Computed values

GGA-PBE predicts that disilicon dinitride oxide(0 1 0) (Cmc21, no. 36) (11.1 Å slab) has a calculated band gap of 3.05 eV.
GGA-PBE gives a (11-20) film of InGaN2 (about 8 Å thick (on the ordered crystal's own axes)) a calculated band gap of 0.82 eV.
GGA-PBEsol predicts that gallium aluminum antimonide (GaAlSb2) (Cm, no. 8) has a calculated band gap of 0.00 eV.
GGA-PBE gives the Cu-Ni-Al compound Cu7Ni5Al4 (P-43m, no. 215) a calculated band gap of 0.00 eV.
WC gives a (0001) slab of indium copper oxide (InCu3O2) (R-3m, no. 166) (9.7 Å slab) a calculated band gap of 0.00 eV.
DFT-LDA gives a (1 0 0) slab of calcium manganese silicide (CaMnSi) (P4/nmm, no. 129) (9.8 Å slab) a calculated band gap of 0.00 eV.
r²SCAN gives the (0001) surface of C40 TaSi2 (P6422) (6.6 Å film) a calculated band gap of 0.00 eV. Measurements on bulk TaSi2 (P6222) find a band gap of 0 eV (a metal, no gap).
SCAN gives calcium chloride(1 1 1) (Fm-3m, no. 225) (7.6 Å slab) a calculated band gap of 5.87 eV. As measured, bulk CaCl2 (Pnnm) has a band gap of 10.5 eV (single crystal, XPS and quantum yield).
GGA-PBEsol predicts that Cs3BrI2 (Cmmm, no. 65) has a calculated band gap of 3.79 eV.
HSE predicts that Li2ICl (P4/mmm, no. 123) has a calculated band gap of 5.55 eV.
GGA-PBE gives a sheet of TaZrS4 (P2/m) (2 layers) a calculated band gap of 0.00 eV.
GGA-PBE predicts that a (11-20) slab of indium scandium zinc oxide (InScZnO4) (R3m, no. 160) (5.1 Å slab) has a calculated band gap of 1.80 eV.
PW91 predicts that cubic potassium niobate has a calculated band gap of 1.53 eV.
optB88-vdW predicts that platinum tetrafluoride (Fdd2, no. 43) (remark: doubtful: it relaxed to a cell whose proportions differ from the given one's by over 8%) has a calculated band gap of 1.15 eV.
HSE06@PBE gives CsCl-type cesium bromide(1 1 0) (6.0 Å slab) a calculated band gap of 5.03 eV. Measurements on bulk CsBr (Pm-3m) find a band gap of 7.5 eV (mean value).
HSE06+D3(BJ) gives Ga2AlAs2Sb (P3m1, no. 156) a calculated band gap of 0.50 eV.